{"formula": "Ba2FeMoSe6", "sg": "I4/m", "case": "at 3 GPa", "xc": "DFT (PBEsol)", "remark": "doubtful", "cell volume per atom [Å3/atom]": 23.3}